Calculated properties

SevenNet-0 (machine-learned potential) run on ScNiAl2 (Cmcm) finished: formation energy per atom = -0.67 eV/atom
PBEsol run on Cu3SbSe4 (Pmn21), Bi substituting for Se (site 1 of 3), 1 in 16 finished: substitutional energy = 0.90 eV
r2SCAN+rVV10 run on CrMoV2 (Fm-3m, #225) finished: average DOS within approximately ±0.2 eV of the Fermi level = 0.833 states/eV per atom, mean Fermi velocity ⟨vF⟩ = 5.185 10⁵ m/s
r2SCAN run on Sn2Ru (I4/mcm, #140), Ge_Sn defect, x_Ge = 6.25% finished: average DOS within approximately ±0.4 eV of the Fermi level = 0.600 states/eV per atom
PBEsol run on VSiSb (P4/nmm, #129), (100) face, 7.0 Å thick film finished: average DOS within approximately ±0.2 eV of the Fermi level = 0.753 states/eV per atom, electron spin polarization in an energy window around EF = 0.11 %, highest spin magnetic moment among all atomic sites = 1.174 μ_B
r2SCAN run on orthorhombic calcium titanium oxide, P_O defect (5-fold site), 1 out of 24 finished: cell spin magnetic moment = 1 μ_B, highest spin magnetic moment among all atomic sites = 0.430 μ_B
LDA run on CdMg2Te3 (Cc, #9), (010) face, 13.7 Å thick film finished: ionization potential = 5.87 eV
r2SCAN run on α-lead monoxide, Cr_Pb defect, 1 out of 16 (remark: doubtful: differences from other cells or methods may come from unequal k-meshes, smearings or other settings) finished: highest spin magnetic moment among all atomic sites = 3.047 μ_B